{"compound": "cubic Ta4GeC3", "space_group": "P-43m, cubic", "method": "WC", "density of states within about 0.2 eV of the Fermi energy [states/eV per atom]": 0.364}
{"compound": "trigonal HfSTe", "space_group": "P3m1, trigonal", "system": "uniaxial ε_[11-20] = +2%, ε_⊥ = 0", "method": "AM05", "density of states within about 0.2 eV of the Fermi energy [states/eV per atom]": 0.187, "average Fermi velocity [10⁵ m/s]": 3.682}
{"compound": "Ag", "space_group": "Im-3m", "method": "DFT-LDA", "density of states within about 0.2 eV of the Fermi energy [states/eV per atom]": 0.271, "average Fermi velocity [10⁵ m/s]": 14.03}
{"compound": "rhombohedral IrNiSi4", "space_group": "R-3m, rhombohedral", "system": "2.5 GPa", "method": "vdW-DF", "density of states within about 0.2 eV of the Fermi energy [states/eV per atom]": 0.217}